Computed values

Q: What does DFT-PBEsol give for Al3Y9SO2 (P-3m1)?
A: The longitudinal wave velocity of the polycrystalline aggregate is 5.577 km/s, the transverse wave speed c_T in a polycrystalline solid is 3.160 km/s and the Debye temperature Θ_D from the average sound velocity is 372.4 K.

Q: What does DFT-PBEsol give for ordered Zr0.25Ti0.75FeH (Fmm2)?
A: The longitudinal wave velocity of the polycrystalline aggregate is 6.635 km/s, the transverse wave speed c_T in a polycrystalline solid is 3.394 km/s and the Debye temperature Θ_D from the average sound velocity is 533.3 K.

Task: estimate the DFT-PBEsol result for ordered MgGeP0.5Sb0.5As (C2).
Answer: longitudinal wave velocity of the polycrystalline aggregate 4.615 km/s, transverse wave speed c_T in a polycrystalline solid 2.395 km/s and Debye temperature Θ_D from the average sound velocity 271.6 K

Q: What does DFT-r2SCAN give for Sc4Pb5Ge3 (Cm)?
A: The longitudinal wave velocity of the polycrystalline aggregate is 3.504 km/s, the transverse wave speed c_T in a polycrystalline solid is 1.868 km/s and the Debye temperature Θ_D from the average sound velocity is 217.8 K.

Q: What does DFT-PBEsol give for AgCuNa4Cs2O4 (Cmmm) (remark: doubtful: it relaxed to a cell whose proportions differ from the given one's by over 8%)?
A: The longitudinal wave velocity of the polycrystalline aggregate is 3.382 km/s, the transverse wave speed c_T in a polycrystalline solid is 1.418 km/s, the Debye temperature Θ_D from the average sound velocity is 181.5 K and the m_h* (harmonic average over directions) is 2.893 m_0.

Task: estimate the DFT-r2SCAN result for ordered In0.25Al0.75P0.5Sb0.25As0.25 (Cm).
Answer: longitudinal wave velocity of the polycrystalline aggregate 5.668 km/s, transverse wave speed c_T in a polycrystalline solid 3.214 km/s and Debye temperature Θ_D from the average sound velocity 367.1 K

Q: What does DFT-PBEsol give for Zn2AgCu3Si2S8 (C2)?
A: The longitudinal wave velocity of the polycrystalline aggregate is 5.540 km/s, the transverse wave speed c_T in a polycrystalline solid is 2.784 km/s and the Debye temperature Θ_D from the average sound velocity is 353.5 K.

Task: estimate the DFT-PBEsol result for AlAuZr (F-43m).
Answer: longitudinal wave velocity of the polycrystalline aggregate 4.893 km/s, transverse wave speed c_T in a polycrystalline solid 2.590 km/s and Debye temperature Θ_D from the average sound velocity 315.6 K

Q: What does DFT (LDA) give for CsRbCa2H6 (Fm-3m)?
A: The longitudinal wave velocity of the polycrystalline aggregate is 4.491 km/s, the transverse wave speed c_T in a polycrystalline solid is 2.771 km/s and the Debye temperature Θ_D from the average sound velocity is 350.5 K.

Task: estimate the DFT-PBEsol result for Zr6C4NO (C2/m).
Answer: longitudinal wave velocity of the polycrystalline aggregate 8.170 km/s, transverse wave speed c_T in a polycrystalline solid 4.955 km/s and Debye temperature Θ_D from the average sound velocity 703.5 K

Q: What does DFT-PBEsol give for GaCd2LiSeS3 (Cm)?
A: The longitudinal wave velocity of the polycrystalline aggregate is 4.179 km/s, the transverse wave speed c_T in a polycrystalline solid is 2.059 km/s and the Debye temperature Θ_D from the average sound velocity is 241.5 K.

Task: estimate the DFT-PBEsol result for Pt3NiTa8 (P422).
Answer: longitudinal wave velocity of the polycrystalline aggregate 4.749 km/s, transverse wave speed c_T in a polycrystalline solid 2.473 km/s and Debye temperature Θ_D from the average sound velocity 321.7 K

Task: estimate the MACE-MPA-0 (machine-learned potential) result for ordered In0.375Ga0.125Al0.5Sb0.375As0.625 (Pm).
Answer: longitudinal wave velocity of the polycrystalline aggregate 4.306 km/s, transverse wave speed c_T in a polycrystalline solid 2.299 km/s and Debye temperature Θ_D from the average sound velocity 252.0 K

Task: estimate the DFT-PBEsol result for NbMoC2 (P-62m).
Answer: longitudinal wave velocity of the polycrystalline aggregate 8.136 km/s, transverse wave speed c_T in a polycrystalline solid 4.466 km/s and Debye temperature Θ_D from the average sound velocity 672.2 K

Q: What does DFT (LDA) give for ordered Ba0.75Ca0.25O (Pm-3m)?
A: The longitudinal wave velocity of the polycrystalline aggregate is 5.210 km/s, the transverse wave speed c_T in a polycrystalline solid is 2.885 km/s, the Debye temperature Θ_D from the average sound velocity is 358.9 K and the m_h* (harmonic average over directions) is 0.824 m_0.

Task: estimate the DFT-PBEsol result for Pt8AgAu (P2/m).
Answer: longitudinal wave velocity of the polycrystalline aggregate 4.087 km/s, transverse wave speed c_T in a polycrystalline solid 1.765 km/s and Debye temperature Θ_D from the average sound velocity 239.0 K